Calculated properties

theta-Al2O3, complex formed by Mg substituting for Al and Si substituting for Al (MgAl–SiAl), charge 0, C1 symmetry by PBEsol at r2SCAN's lattice → average Si–O bond length over 4 bonds to the defect Si 1.651 Å
beta-Ga2O3, complex formed by Si substituting for Ga and a native O interstitial (Si_Ga–O_i), charge -1, at a 4-fold site of Ga, C1 symmetry by HSE06 at r2SCAN's lattice (remark: the structure may be metastable in r2SCAN) → average Si–O bond length over 4 bonds to the defect Si 1.717 Å, length of the shortest O–Si bond at the defect center 1.691 Å
HfO2 (Pca21, #29), complex formed by Si substituting for Hf and Y substituting for Hf (SiHf–YHf), charge -1, C1 symmetry by r2SCAN → average Si–O bond length over 4 bonds to the defect Si 1.696 Å, net spin magnetic moment 0 μB